Computed values

r²SCAN gives a (331) slab of orthorhombic intermetallic Sr2Ag2Al (Fdd2, No. 43) a surface energy γ of 0.67 J/m2.
r²SCAN gives a (001) slab of orthorhombic strontium lanthanum oxide Sr2La2O5 (Cmce, No. 64) a surface energy γ of 0.99 J/m2.
r2SCAN+rVV10 gives a (010) slab of orthorhombic magnesium mercury telluride Mg2HgTe3 (Imm2, No. 44) a surface energy γ of 0.36 J/m2.
r²SCAN gives rhombohedral intermetallic Li3YNi8 (R3m, No. 160) a ΔH_f of -0.12 eV/atom.
HSE06 gives monoclinic potassium lithium platinum oxide K3LiPtO4 (C2/c, No. 15) a calculated band gap E_g of 1.59 eV.
r²SCAN gives hexagonal cesium cadmium selenide Cs6CdSe4 (P63mc, No. 186) a ρ of 4.32 g/cc, an energy above the convex hull of competing phases of -21 meV per atom and a cohesive energy E_c of 2.67 eV/atom.
RPBE predicts that a (001) slab of monoclinic tantalum selenide Ta2Se (C2/m, No. 12) (remark: on (001), next to Ta) has a DFT-RPBE H2O dissociation barrier starting from the gas-phase molecule of 0.50 eV, an activation barrier E_a for H2O(ads) dissociation calculated with the RPBE functional of 0.83 eV, a RPBE energy of the H2O dissociation transition state relative to the gas-phase molecule and clean surface of 0.495 eV and a RPBE energy of H2O fragments coadsorbed on neighboring sites of -0.81 eV.
r²SCAN predicts that orthorhombic lanthanum tantalum nitride La2TaN3 (Immm, No. 71) has a B_0 of 156 GPa.
r2SCAN+rVV10 predicts that a (10-1) slab of monoclinic C6O3N6 (P21, No. 4) has a surface energy γ of 0.15 J/m2.
HSEsol gives cubic scandium molybdenum nitride Sc3MoN4 (I-43m, No. 217) a net magnetization of 0.00 μB/atom.
r²SCAN gives the (110) surface of CuAg5 (P4/mmm) a WF of 4.26 eV.
r2SCAN+rVV10 predicts that CaCd11Zn4Se16 (I-42m) has a net magnetization of 0.00 μB/atom.